When Ba2IrO6 (space group No. 186) is calculated with r2SCAN meta-GGA, the 5p orbital population per Ba atom (occupied states) is 5.9, the centre of gravity of the occupied Ba 5p states with respect to the Fermi energy is -11.12 eV, the 5d orbital population per Ir atom (occupied states) is 5.7, the centre of gravity of the occupied Ir 5d states with respect to the Fermi energy is -6.50 eV, the 2p orbital population per O atom (occupied states) is 4.9 and the centre of gravity of the occupied O 2p states with respect to the Fermi energy is -2.71 eV.